At the HISS level, IrPdSi2 (P21/m) shows a density of states within about 0.2 eV of the Fermi level of 0.126 states/eV per atom.

According to GGA-PBEsol, La₂Sc₂Bi₂P(100) (I4/mmm) (film thickness 7.3 Å) has a density of states within about 0.2 eV of the Fermi level of 1.209 states/eV per atom.

According to GGA-PBEsol, a (100)-oriented slab of Ir₂CoNi (t ≈ 7 Å, outermost Co atoms replaced with Fe) (remark: doubtful: the run may have ended in a false, metastable or unconverged electronic or spin state) has a density of states within about 0.2 eV of the Fermi level of 1.442 states/eV per atom and a spin polarisation near the Fermi level of -17.97 %.

At the GGA-PBEsol level, the (100) surface of Nb5Pd2 (I4/mmm) (8.2 Å film) shows a density of states within about 0.2 eV of the Fermi level of 1.044 states/eV per atom.